First-principles data

Formula; Symmetry; Case; Method; Remark; Result
BaBi2O6; P-31m; O vacancy, in equilibrium with the phases into which the crystal would decompose; r2SCAN with HSE06 band edges; -; "formation energy with Fermi level at valence band top (charge +2) -1.93 eV; formation energy with Fermi level at valence band top (charge +1) -0.17 eV; formation energy with Fermi level at valence band top (charge 0) 1.93 eV; formation energy with Fermi level at valence band top (charge -1) 4.69 eV; formation energy with Fermi level at valence band top (charge -2) 8.00 eV"
Sr3In2Bi4; C2/c; -; r2SCAN+rVV10; -; formation energy -0.7 eV/atom
monoclinic Cl1 H2 O2 Tm1; P21/m; (001) slab, terminated by Cl over H; r2SCAN+rVV10; -; surface energy 0.4 J/m2
tetragonal copper aluminum sulfide CuAlS2; P-4m2; Gd_Cu; r2SCAN with HSE06 band edges; "further charges may be stable; 4f levels left out"; "transition level above valence band (+2/0) 1.62 eV; transition level below conduction band (+2/0) 1.13 eV; transition level above valence band (0/-2) 2.63 eV; transition level below conduction band (0/-2) 0.13 eV"